Computed values

We ran HSE06 on Mg on Ga's site next to a vacancy of O in beta-Ga2O3 [C2/m] (charge 0, spin 1/2, on the O site with 3 Ga at a mean 1.91 Å and the Ga site with 6 O at a mean 2.00 Å, about C1 symmetry, nucleus: Ga with 5 O at 1.91 to 1.98 Å, 3.52 Å from the atom with the most spin) (remark: this charge is never the stable one; the isotropic part lacks core polarization) and found that its principal ⁶⁹Ga hyperfine value (smallest in size) is 69.1 MHz, its principal ⁶⁹Ga hyperfine value (middle in size) is 69.3 MHz and its principal ⁶⁹Ga hyperfine value (largest in size) is 91.2 MHz.
We ran HSE06 on the fluorine interstitial adjacent to the hydrogen interstitial in GaN (gallium nitride) (charge +1, spin 1/2, about C1 symmetry, nucleus: Ga with 4 N at 1.93 to 1.96 Å, 4.32 Å from the atom with the most spin) (remark: a lower, rearranged state exists; the isotropic part lacks core polarization) and found that its principal ⁶⁹Ga hyperfine value (smallest in size) is 11.9 MHz, its principal ⁶⁹Ga hyperfine value (middle in size) is 12.1 MHz and its principal ⁶⁹Ga hyperfine value (largest in size) is 26.0 MHz.
We ran HSE06 on substitutional fluorine on the oxygen site adjacent to substitutional nitrogen on the oxygen site in InGaZnO4 (indium gallium zinc oxide) [P2/m, no. 10] (Ga and Zn ordered in rows, charge +1, spin 1/2, on the O site with 2 Ga and 2 Zn at a mean 2.03 Å and the O site with 3 In and 1 Zn at a mean 2.12 Å, about Cs symmetry, nucleus: Ga with 4 O at 1.87 to 2.21 Å and 1 N at 1.92 Å, 1.92 Å from the atom with the most spin, mean of 2 alike) (remark: the isotropic part lacks core polarization) and found that its principal ⁶⁹Ga hyperfine value (smallest in size) is -120 MHz, its principal ⁶⁹Ga hyperfine value (middle in size) is -124 MHz and its principal ⁶⁹Ga hyperfine value (largest in size) is -126 MHz.